We ran PBE on Sc2C in P-3m1 and found that its total magnetic moment per atom is 0.0 Bohr magnetons per atom.

When La2 Li1 O6 Ta1 in R-3 is calculated with r2SCAN, the total magnetic moment per atom is 0.0 Bohr magnetons per atom.

We ran r2SCAN on Cu1 La1 O6 Tc2 in R32 and found that its total magnetic moment per atom is 0.0 Bohr magnetons per atom.

We ran r²SCAN+rVV10 on Li1 N2 Nb1 in P2/m and found that its total magnetic moment per atom is 0.0 Bohr magnetons per atom.